{"compound": "Sb4S3Te3", "space_group": "P2/m", "method": "r²SCAN+D3(BJ)", "formation energy [eV/atom]": -0.19}
{"compound": "W3VS4Se4", "space_group": "Cm", "system": "neutral W vacancy (site 1 of 3), 24-atom cell", "method": "r²SCAN+D3(BJ)", "mean outward shift of the defect site's first shell of neighbours [Å]": 0.030, "largest shift of a host atom [Å]": 0.399}
{"compound": "tetragonal Ti2RuZn", "space_group": "P4/mmm, No. 123", "system": "Ni_Zn center, 1 in 8", "method": "HSE06", "density of states within about 0.4 eV of the Fermi level [states/eV per atom]": 0.383}
{"compound": "Nb8Ir", "space_group": "Fmmm", "method": "HSE06", "density of states within about 0.4 eV of the Fermi level [states/eV per atom]": 0.732}
{"compound": "Ti2TaC2N", "space_group": "P-3m1", "system": "(10-10) surface, 10.6 Å film", "method": "N12", "work function [eV]": 3.73}
{"compound": "hexagonal Cr2WMoN4", "space_group": "P-6m2, No. 187", "system": "(11-20) slab, 5.6 Å film", "method": "r2SCAN", "remark": "doubtful: the cells may be in different spin or electronic states, so their differences needn't come from the stated change", "surface energy [J/m2]": 2.09}
{"compound": "orthorhombic ZnSn4", "space_group": "Ccce, No. 68", "method": "PBEsol", "remark": "doubtful", "density of states within about 0.2 eV of the Fermi level [states/eV per atom]": 0.385}
{"compound": "rhombohedral In2O3", "system": "As_In center, 1 in 12", "method": "r2SCAN", "substitution energy [eV]": 3.05}